Computed values

Interstitial Ar at the perfect screw dislocation in Si [Fd-3m] (Burgers vector 1/2⟨110⟩, line along ⟨110⟩, core structure: glide set, reconstructed with a double period, one defect per 15.4 Å of line) was studied in r2SCAN meta-GGA, where its nearest-neighbor distance of Ar at the dislocation core, charge state 0 equals 2.95 Å, its Löwdin Q(Ar), core site, charge state 0 equals 0.12 e, its separation between the most favourable binding site and the centre of the dislocation core in charge state 0 equals 3.3 Å and its excess Voronoi volume of its most stable site in the clean dislocation core, for charge state 0 equals 2.0 %. CoCl2 + CH4 → CoH(CH3)Cl2 (gas phase, oxidative addition) was studied in ωB97X-D3(BJ), where its net charge on the Co atom in reactant 1 by Hirshfeld partitioning equals 0.44 e, its R_C–H (reacting bond in reactant 2) equals 1.10 Å, its C–H Mayer bond order in the second reactant (reacting bond) equals 1.00 and its carbon partial charge in reactant 2 (Hirshfeld scheme) equals -0.17 e. Within HSE06 hybrid DFT, a Li-on-Ga substitution adjacent to a Ti-on-Ga substitution in β-Ga2O3 [No. 12] (charge 0, spin 1/2, on the Ga site with 4 O at a mean 1.84 Å and the Ga site with 6 O at a mean 2.00 Å, about C1 symmetry, nucleus: Ga with 6 O at 1.92 to 2.08 Å, 2.01 Å from the atom with the most spin) (remark: the isotropic part lacks core polarization) is found to have a ⁶⁹Ga isotropic hyperfine coupling of -56.9 MHz and a b(⁶⁹Ga) (axial hf term, A∥ = a + 2b) of -0.44 MHz. Within r2SCAN meta-GGA, a Ga atom (bonded to 4 O; 2.59 Å from the defect) at interstitial H (charge +1; as a hydroxyl; nearest metals Zn at 2.3 Å, Zn at 2.5 Å, Ga at 2.6 Å, Zn at 2.8 Å and Zn at 2.9 Å) in amorphous Ga-Zn-O with Ga:Zn = 1:2 (remark: not checked against measurements; a learned potential made the glass; without the cell's charged background, about 0.2 eV higher per unit of positive charge; with the core hole its sign may differ) is found to have a Ga 1s binding energy shift without final-state effects, relative to the Ga average in the defect-free film of 0.35 eV and a defect-induced initial-state shift in the Ga 1s binding energy of the same atom of 0.41 eV. A Si atom (bonded to 3 C at 1.88 Å and 1 Si at 2.15 Å; bonded to the added Si; 6.8 Å into the 4H-SiC from the interface) at Si on C's site (charge 0; 6.8 Å into the 4H-SiC from the interface) in a stack of SiO2/4H-SiC(11-20) was studied in r2SCAN ΔSCF on HSE06 geometries (remark: atoms' shifts narrowly missed their lab check; one small model of the interface; the frozen core made Si's shifts 12% too large in test molecules), where its EB(Si 2p, with defect) − EB(Si 2p, same atom without defect) equals -0.74 eV. Within r2SCAN on r2SCAN+rVV10 geometries, a C atom (bonded to 3 H, and to Si of the surface) of intact adsorbed GaMe3 on bare β-Si3N4(10-10) (coverage 0.76 per nm²) (remark: partly dissociated, with a bond stretched by over 18%; at best metastable, as a reacted form is lower; less sure, as electrons probably drifted into a level that the hole pulls down) is found to have a final-state Bader charge of C, including the core-hole charge of -1.41 e and a Bader electrons gained by the adsorbate upon core-hole creation (overestimates the charge transfer) of 0.31. Within r2SCAN meta-GGA, a Mg-on-Si substitution in 4H-SiC [No. 186] (4H polytype, charge -1, nearly C3v symmetry, local vibrational mode: the 3rd highest of 4, mostly of atoms other than the defect's Mg, in a phonon gap) is found to have a fractional contribution to the mode kinetic energy from a C neighbour 2.09 Å away from the Mg of the defect of 0.57, a fraction of the mode's kinetic energy on a nearby Si atom of 0.07 and a kinetic energy distribution (KED) fraction for the Mg atom in the defect of 0.04. Within HSE06 on r2SCAN geometries, a Ga atom (with a share of the trapped electrons; neighbours O at 1.90, 1.91, 2.13 and 2.14 Å; nearest metal Ga at 2.38 Å; 4.44 Å from the defect) at interstitial H (charge -1; as a hydroxyl; nearest metals Ga at 2.3 Å, Ga at 2.4 Å, Ga at 2.6 Å, Ga at 2.7 Å and Zn at 3.1 Å) in amorphous Ga-Zn-O with Ga:Zn = 5:1 (remark: such values missed their lab check; a learned potential made the glass; metals trap two of the electrons) is found to have a ⁷¹Ga quadrupole coupling C_Q (eQV_zz/h) of -32.3 MHz and an asymmetry parameter η of the electric field gradient tensor of 0.34. Within rev-vdW-DF2//r2SCAN+rVV10, the etch step (*Ge)(*Si)Ge(OH)2 + H2O(g) + H2O(g) → (*Ge)Ge(OH)3 + *SiH + H2O(g) (H2O breaking the Ge-Si back bond, with a second H2O as the proton's relay; once the site has reacted with 1 H2O) on Si0.5Ge0.5(100)-(2×1), with one H on each dimer atom (at the Ge that starts bonded to O at 1.79, O at 1.80, Si at 2.40 and Ge at 2.44 Å, whose 2.40 Å bond breaks, 1.22 nm² cell) (remark: not checked against measurements; one random arrangement of the alloy) is found to have a total adsorption energy of the two co-adsorbed reactants (negative for exothermic adsorption) of -1.01 eV, an overall reaction energy (isolated reactants to isolated products) of 0.05 eV, a final-state energy relative to the separated reactants (products still adsorbed) of -0.19 eV and a desorption energy of the gas-phase product of 0.24 eV. Within r2SCAN meta-GGA, a Zn atom (bonded to 4 O; 3.55 Å from the defect) at interstitial H (charge -1; as a hydroxyl; nearest metals In at 2.5 Å, In at 2.7 Å, In at 2.8 Å, In at 2.8 Å and In at 3.1 Å) in amorphous In-Zn-O with In:Zn = 1:1 (remark: such values missed their lab check; a learned potential made the glass; it may ionize in a larger cell; metals trap two of the electrons, and in HSE06 such forms are almost never as stable as charge +1) is found to have a ⁶⁷Zn quadrupole coupling C_Q (eQV_zz/h) of -15.9 MHz and an asymmetry parameter η of the electric field gradient tensor of 0.72. Within HSE06-D3(BJ)//r2SCAN+rVV10, the ligand transfer F* + TaCl5 → Cl* + TaFCl4, which hands Cl to a top Li atom (originally bonded to 5 F) on (100) surface of LiF (1.18 nm² supercell) (remark: not checked against measurements) is found to have an initial-state adsorption energy E_ads (negative values indicate binding) of -1.75 eV, an overall reaction energy, separated reactants to separated products of -0.10 eV, an E(adsorbed products) − E(separated reactants) of -1.57 eV and a desorption energy (E_des) of the gas-phase product of 1.48 eV. the reaction Rh(acac)(cod)* → Rh(cod)* + acac* on Rh(211) precovered with 5.6 CH3 per nm² (1.78 nm² cell, acac: acetylacetonate, cod: 1,5-cyclooctadiene) was studied in rev-vdW-DF2 (remark: the barrier may be too high, as the path starts above the reactants' lowest state; DFT didn't follow the whole path), where its rhodium-oxygen distance in the activated complex (bond being broken) equals 2.41 Å, its imaginary frequency of the transition state (magnitude, rigid slab) equals 45 cm⁻¹, its net adsorbate charge at the transition state from Bader analysis equals -0.26 e and its ZPE difference between transition state and initial state equals 0.01 eV.